Calculated properties

Calculations on NbMo$_{4}$ (010) [Fmmm, no. 69] (slab thickness = 4.5 Å) with DFT (PBEsol) yield a work function of 4.54 eV.
With rev-vdW-DF2, we obtain for InGa$_{3}$As$_{2}$Sb$_{2}$ [Cmm2, no. 35] (remark: doubtful: it includes the strain energy of another functional's geometry) a formation energy of -0.14 eV/atom.